DFT results

According to r²SCAN+rVV10, a tetragonal BaTiO3(001) film (space group P4mm) between two short-circuited RuO2-terminated SrRuO3(001) electrodes (17 cation planes thick, ending in BaO, cubic perovskite SrRuO3 strained to fit the film, abrupt single-domain model, with Sr in place of all the outermost cations at its top interface, polarized toward the top interface, at the interface that the polarization points away from) (remark: not checked against measurements) has an areal density of O(film)–Ru(electrode) contacts of 6.4 per nm², a shortest O(film)–Ru(electrode) distance of 1.97 Å, a ⟨d⟩ of O(film)–Ru(electrode) contacts of 1.97 Å, an areal density of Ba(film)–O(electrode) contacts of 25.4 per nm², a shortest Ba(film)–O(electrode) distance of 2.88 Å and a ⟨d⟩ of Ba(film)–O(electrode) contacts of 2.88 Å.
At the r²SCAN+rVV10 level, a ferroelectric o-phase (Pca21) Hf0.5Zr0.5O2 (111) layer between two grounded Ru (0001) contacts (6 cation planes thick, ordered alloy, hcp Ru strained to fit the film, abrupt single-domain model, polarization counted from cubic fluorite, with 1/4 O removed for each outermost cation at its top interface, polarized away from the top interface, at the interface that the polarization points toward) (remark: not checked against measurements) shows an areal density of O(film)–Ru(electrode) contacts of 6.6 per nm², a shortest O(film)–Ru(electrode) distance of 2.04 Å, a ⟨d⟩ of O(film)–Ru(electrode) contacts of 2.09 Å, an areal density of Zr(film)–Ru(electrode) contacts of 17.7 per nm², a shortest Zr(film)–Ru(electrode) distance of 2.94 Å and a ⟨d⟩ of Zr(film)–Ru(electrode) contacts of 3.40 Å.